DFT results

r2SCAN+rVV10 gives the point defect Sn_Al in ordered MgAl0.5In0.5 (P2/m, #10) (1 out of 8) a substitutional energy of -0.39 eV. Measurements on bulk ZnO (P63mc) find a band gap of 3.37 eV (300 K). HSE06@PBE predicts that a BCT-zinc oxide(100) slab (film thickness 8.4 Å) has a calculated band-gap energy of 2.79 eV. SevenNet-l3i5 (machine-learned potential) predicts that the point defect Co_Cu (next to 4 Al and 4 Cu) in D03 AlCu3 (Fm-3m, #225) (1 out of 24) has a substitutional energy of 0.15 eV. PET-OMat-S (machine-learned potential) gives the (010) surface of TaNbO5 (Cm) (7.7 Å film) a γ_surf of 0.60 J/m^2. Measurements on bulk SrO (NaCl structure, Fm-3m) find a smallest direct gap of 5.79 eV (2 K, at X). HSE06@PBE predicts that the (001) surface of rock-salt SrO (Fm-3m) (10.4 Å film) has a calculated minimum direct band gap of 3.767 eV. DFT-r2SCAN gives a GaIn2AsSb2(11-20) slab (P3m1, #156) (film thickness 4.4 Å) a conduction band minimum below the vacuum level of 3.69 eV. DFT-PBEsol gives a FeAl(110) slab (Pm-3m, #221) (film thickness 8.0 Å) a γ_surf of 2.20 J/m^2. DFT (LDA) predicts that Sn3CuZr5 (P6_3/mcm, #193) has a DOS within ~0.4 eV of EF of 0.789 states/eV per atom.